DFT results

We ran r2SCAN meta-GGA on silver tantalate (C2/m) and found that its lowest Γ-point phonon frequency excluding acoustic modes (imaginary reported as negative) is 34.41 cm⁻¹, its average ε∞ is 4.695 and its n∞ (orientational average) is 2.167.
We ran GGA-PBEsol on ordered Ba0.8Sr0.2Te (R-3m) and found that its C13 is 25.03 GPa, its C33 is 48.49 GPa, its C44 is 27.30 GPa, its ν_VRH is 0.263, its isotropic aggregate VP is 3.316 km/s and its aggregate shear-wave velocity VS is 1.880 km/s.
We ran HSE06 hybrid DFT on ordered Mg0.5Cd0.5S0.25Te0.75 (Cm) (P = 1 GPa) and found that its calculated direct gap Eg,dir is 2.115 eV.
When VGaO2 (R-3m) is calculated with HSE06 hybrid DFT (remark: doubtful: the cells may be in different spin or electronic states, so their differences needn't come from the stated change), the E_f is -1.69 eV/atom.
We ran HISS+SOC on AlPbP (P3m1) and found that its calculated Eg is 0.00 eV.
When Heusler AuAgZn2 is calculated with GGA-PBEsol, the average DOS within approximately ±0.2 eV of the Fermi level is 0.235 states/eV per atom, the avg. Fermi velocity vF is 14.29 10⁵ m/s, the polarization-averaged intraband plasma energy is 9.158 eV and the product of resistivity and electron mean free path, averaged over directions is 8.433 10⁻¹⁶ Ω m².
When CdPSeS2 (C2/m) is calculated with HSE06+D3, the calculated direct gap Eg,dir is 3.109 eV.
We ran SG4 on BaPtIn5 (P4/mmm) and found that its E_f is -0.39 eV/atom.